Calculated properties

formula, space group, case, theory, remark, result
half-Heusler LuPdBi, -, -, HSE12s, -, computed E_gap 0.00 eV
Fe3Ir8, -, "(100) film, about 8 Å thick ({510} on the underlying cubic axes)", r²SCAN, -, mean density of states in a window of roughly ±0.2 eV centred on EF 0.887 states/eV per atom; spin polarisation near the Fermi level 4.05 %; maximum atom-resolved spin moment 3.366 Bohr magnetons
LaMnFeSi2, I-4m2, "neutral Fe_Si, 25-atom cell", r²SCAN, -, average outward displacement of the defect's nearest neighbors -0.036 angstrom; maximum change in position of a host atom 0.079 angstrom
Ti5RuFe4, P4/mmm, "(110) surface, 4.2 Å film", HSE06, -, mean density of states in a window of roughly ±0.2 eV centred on EF 0.597 states/eV per atom
Ni3Al, P63/mmc, "neutral Al-on-Ni antisite, 24-atom cell, Ni-rich", SevenNet-l3i5 (machine-learned potential), -, formation energy E_f 1.04 eV
Pb3Sn2S4Se (110), I4mm, 11.7 Å film, r²SCAN, doubtful: it includes the strain energy of another functional's geometry, surface energy γ 0.11 J m⁻²
Ag2CuAl4, R3m, -, r²SCAN, -, cell parameter a 2.886 angstrom; lattice parameter c 45.22 angstrom
ScAu2Zn, Fm-3m, "Nb_Sc, 12.5% Nb", GGA-PBEsol, -, mean density of states in a window of roughly ±0.4 eV centred on EF 0.466 states/eV per atom
SrMgPd4Sn2, R-3m, -, r²SCAN, -, mean density of states in a window of roughly ±0.2 eV centred on EF 0.424 states/eV per atom
Ba3Zn4Ge2, C2/m, "neutral Va_Ge, 27-atom cell, from the pure elements", GGA-PBEsol, -, formation energy E_f 1.81 eV
MgZrNi2Bi2 (110), I-42d, 6.6 Å film, PET-OMat-S (machine-learned potential), -, surface energy γ 1.07 J m⁻²
Ca3PdZn8, C2/m, -, r²SCAN, -, cell volume per atom 18.1 A^3/atom
PtPd2Al (101), I4/mcm, 4.4 Å film, GGA-PBEsol, -, mean density of states in a window of roughly ±0.2 eV centred on EF 0.967 states/eV per atom
ordered GaP0.25As0.75, P-4m2, "Si_P, 1 in 4", r²SCAN, -, ΔE_sub 1.75 eV
wolframite-type MgMoO4, P2/c, "Sc_Mg, 1 in 4", r²SCAN, -, cell parameter a 4.720 angstrom; lattice parameter b 5.678 angstrom; lattice parameter c 4.942 angstrom; avg. dopant–NN distance (6 neighbors) 2.113 angstrom; change in cell volume per atom 1.628 %
ordered Mg0.5Zn0.5Te, -, "(110)-oriented slab, about 11 Å thick, with S for the outermost Te", GAM, -, VBM depth below vacuum 5.06 eV